At the DFT-r2SCAN level, In3SeS [P2/m, no. 10] shows an electronic density of states near the Fermi level (within about 0.4 eV) of 0.202 states/eV per atom, an ω_max(Γ) of the simulation cell of 211.7 cm^-1 and an energy of mixing ΔE_mix (reference states: In3Se2 and In3S2, both in space group R-3m) of 5.164 meV per atom.

According to DFT (LDA), W5TaN6 [P3m1, no. 156] has an electronic density of states near the Fermi level (within about 0.4 eV) of 0.649 states/eV per atom.

At the DFT-r2SCAN level, Ti2CB [P-3m1] shows an electronic density of states near the Fermi level (within about 0.4 eV) of 0.350 states/eV per atom.

At the DFT-PBEsol level, LuWO4 [P2/c, no. 13] (biaxially strained by +0.8% in the (010) plane) shows an electronic density of states near the Fermi level (within about 0.4 eV) of 0.449 states/eV per atom, an E(ε) − E(0) of 1.295 meV per atom and a direction-averaged in-plane stress σip (positive for tension) of 2.184 GPa.

At the DFT-r2SCAN level, ordered Y3MgAl0.5In1.5 [I4mm, no. 107] (constrained to the Y6Zn2AlIn3 lattice) shows an electronic density of states near the Fermi level (within about 0.4 eV) of 0.568 states/eV per atom.

At the DFT-r2SCAN level, TiPt4 [I4/m] shows an electronic density of states near the Fermi level (within about 0.4 eV) of 1.061 states/eV per atom and an ω_max(Γ) of the simulation cell of 185.6 cm^-1.

According to r²SCAN+rVV10, Co2Ni2GaHg3 [Fmmm] has an electronic density of states near the Fermi level (within about 0.4 eV) of 0.601 states/eV per atom, an electron spin polarization in an energy window around EF of -25.25 % and a largest atomic spin magnetic moment of 1.681 Bohr magnetons.

At the DFT-PBEsol level, Ba8Sb3P [Amm2] (remark: doubtful) shows an electronic density of states near the Fermi level (within about 0.4 eV) of 0.661 states/eV per atom.

According to rev-vdW-DF2, W2ZnO4 [Fd-3m] (-1.5% biaxial strain in the (111) plane) has an electronic density of states near the Fermi level (within about 0.4 eV) of 0.408 states/eV per atom.

According to DFT-HSE06, ordered Mo1.5W1.5Pt [C2, no. 5] has an electronic density of states near the Fermi level (within about 0.4 eV) of 0.598 states/eV per atom, a GH of 106.2 GPa, a modulus of elasticity (Hill average) of 284.7 GPa, an ω_max(Γ) of the simulation cell of 244.5 cm^-1, an energy of mixing ΔE_mix (reference states: Mo3Pt and W3Pt, both in space group P2/m) of -3.925 meV per atom and a polycrystalline Poisson's ratio ν (Hill average) of 0.341.

According to rev-vdW-DF2, Ga2Se2Te [C2/m, no. 12] has an electronic density of states near the Fermi level (within about 0.4 eV) of 0.515 states/eV per atom.

At the DFT (LDA) level, ordered PdSe0.5S1.5 [P-3m1, no. 164] shows an electronic density of states near the Fermi level (within about 0.4 eV) of 0.358 states/eV per atom.

According to optB86b-vdW, Ca5NbO6 [C2/m] (-1.2% uniaxial strain along [100]) has an electronic density of states near the Fermi level (within about 0.4 eV) of 0.479 states/eV per atom.

At the mBEEF level, AgTlO2 [C2/m, no. 12] shows an electronic density of states near the Fermi level (within about 0.4 eV) of 0.248 states/eV per atom.

At the DFT-PBEsol level, TiVC [I41md] shows an electronic density of states near the Fermi level (within about 0.4 eV) of 0.722 states/eV per atom, a GH of 77.41 GPa, a modulus of elasticity (Hill average) of 203.1 GPa, an elastic stiffness coefficient c11 of 290.9 GPa, an elastic stiffness coefficient c12 of 105.9 GPa and an elastic stiffness coefficient c13 of 157.6 GPa.

According to DFT-PBEsol, Rh3AsP [I212121] has an electronic density of states near the Fermi level (within about 0.4 eV) of 0.536 states/eV per atom and an ω_max(Γ) of the simulation cell of 418.8 cm^-1.